[RPBE on r²SCAN geometries] cubic W (tungsten) [Pm3̄n, no. 223], Mnᵢ migration (remark: the same calculation in r2SCAN missed its lab check): highest saddle-point energy relative to the substitutional solute = 5.35 eV
[optB86b-vdW on r²SCAN geometries] hexagonal Hf (hafnium) [P6₃/mmc, no. 194], Liᵢ migration (remark: the same calculation in r2SCAN missed its lab check): highest saddle-point energy relative to the substitutional solute = 2.29 eV